Computed values

Formula, Space group, Method, Result
BaCu2O2, "I4_1/amd, tetragonal", r²SCAN+U, shear modulus 23.1 GPa; elastic modulus (E) 63 GPa
ordered Ta0.5Nb0.5C, "R-3m, rhombohedral", r²SCAN, bulk modulus 325 GPa
BaPO3F, "Pnma, orthorhombic", r²SCAN, magnetic moment per atom 0.0 Bohr magnetons per atom
GeNb2O5S, "Cc, monoclinic", r²SCANh, magnetic moment per atom 0.0 Bohr magnetons per atom